Computed values

Compound, Space group, Case, Functional, Remark, Result
TiS, P63/mmc, "(10-10) surface, 8.3 Å film", DFT (PBEsol), -, D(E) averaged from about 0.2 eV below to about 0.2 eV above EF 1.131 states/eV per atom
TiIn(110) surface, P4/mmm, film thickness 6.3 Å, DFT (PBEsol), -, mean nearest-neighbour (NN) spacing 2.903 Å; slab thickness d between the centres of the outermost atoms 4.481 Å; shortest interatomic distance d_min 2.865 Å
ordered SnS1.75Se0.25, R3m, -, PBE+D3, -, computed widest band gap in the vicinity of the Fermi level 0.975 eV; computed E_gap (HOMO-LUMO) 0.975 eV
PdSeS, Pca21, "(100) surface, 5.8 Å film", DFT (PBE), doubtful: it includes the strain energy of another functional's geometry, E_surf 0.30 J m⁻²